PBEsol on rescaled r²SCAN geometries gives a freestanding 1.02-nm-thick (100)-oriented thin film of Al3Sc (Pm-3m, #221) (5 atomic layers, Al-terminated on both sides, ordered O adlayer of 6 atoms/nm² on the top surface, T = 300 K, transport along [010]) (remark: not checked against measurements) a ballistic conductance per unit width of 5.56 G₀/nm, an area-normalized ballistic conductance of 0.423 ×10¹⁵ S/m², a Sharvin conductance per unit area relative to the bulk value of 0.724, a σ/σ_bulk (same constant τ) of 0.604 and a G_bal/G_bal,clean along the same crystal direction of 0.805.
r²SCAN predicts that a freestanding 4.05-nm-thick (111)-oriented thin film of Au (Fm-3m, #225) (17-atomic-layer film with current flowing along [10-1] at 300 K) (remark: not checked against measurements) has a Sharvin conductance per width G_Sh/W at a Fermi-level offset of -0.2 eV of 45.6 G₀/nm, a Sharvin conductance per width G_Sh/W at a Fermi-level offset of -0.1 eV of 46.0 G₀/nm, a Sharvin conductance per width G_Sh/W at a Fermi-level offset of +0.1 eV of 47.1 G₀/nm and a Sharvin conductance per width G_Sh/W at a Fermi-level offset of +0.2 eV of 47.4 G₀/nm.